Computed values

| crystal | space group | theory | result | expt. |
|---|---|---|---|---|
| Ca₂Cs₃H₇ | Cmmm | r2SCAN+rVV10 shifted to the HSE06 gap | photon energy hν at the 1 per micron onset of direct absorption 3.90 eV; computed absorption onset energy minus bandgap 0.12 eV; photon energy hν at the 10 per micron onset of direct absorption 4.71 eV; α_direct at λ = 589 nm 0.00 per μm; theoretical maximum power conversion efficiency of a 0.5 μm thick solar cell from direct absorption 0.1 % | - |
| Ga₄Nb₂Sc | I4/mmm | r2SCAN | interband contribution to ε2 at 0.5 eV 33; interband contribution to ε2 at 0.75 eV 34; interband contribution to ε2 at 1 eV 33; interband contribution to ε2 at 1.25 eV 27; interband contribution to ε2 at 1.5 eV 21; interband contribution to ε2 at 2 eV 14 | - |
| SrAgVTe3 | P21/m | r2SCAN+rVV10 | electric field gradient Vzz at Ag 1.43 ×10²¹ V/m²; asymmetry parameter η of the Ag EFG tensor 0.89; electric field gradient Vzz at Sr -2.57 ×10²¹ V/m²; asymmetry parameter η of the Sr EFG tensor 0.85; magnitude of CQ(Sr) 19.0 MHz; highest nuclear quadrupole resonance frequency of strontium 2.97 MHz | - |
| CoCs₂H₆Na | P-3m1 | r2SCAN | energy above hull (E_hull) 0.0 meV/atom; cohesive energy per atom 2.42 eV per atom; ρ 3.27 g/cm^3 | - |
| Dy₂O₆Rb₃Tm | C2/m | r2SCAN shifted to the HSE06 gap | index of refraction at 589 nm for light polarized perpendicular to the ab-plane 1.81; index of refraction along a at a wavelength of 589 nm 1.88; refractive index along the b axis at 589 nm 1.88 | - |
| Bi3TiNbO9 | I4mm | HSE06 | computed Eg 2.99 eV | Bi3TiNbO9 (Cmc21): band gap 3.1 eV |
| Ag₃C₂O₈ | P2₁/c | r2SCAN | energy above hull (E_hull) 55 meV/atom; cohesive energy per atom 4.28 eV per atom; ρ 4.57 g/cm^3 | - |
| CrCuO₆Ta | P4₂nm | HSE06 | computed Eg 1.39 eV | - |
| Cd₂O₅U | C2/c | r2SCAN | effective electron mass in the c direction 16 m_e | - |
| Ag₂K₂NpS₄ | C2/m | r2SCAN | energy above hull (E_hull) 0.0 meV/atom; cohesive energy per atom 3.88 eV per atom; ρ 4.99 g/cm^3; heat of formation with spin-orbit effects included -1.253 eV per atom | - |
| ZnB4O7 | Cmcm | r2SCAN shifted to the HSE06 gap | refractive index extrapolated to infinite wavelength 1.72; electronic contribution to the dielectric constant 2.96; index of refraction n for 589 nm light 1.73; optical birefringence (λ → ∞) 0.022; Δn(589 nm) 0.023; constringence 100 | - |
| Au₉Pd₄Sc₁₁ | Cmmm | r2SCAN | electric field gradient Vzz at Pd 9.20 ×10²¹ V/m²; asymmetry parameter η of the Pd EFG tensor 0.34; magnitude of CQ(Pd) 147 MHz; highest nuclear quadrupole resonance frequency of palladium 43.1 MHz | - |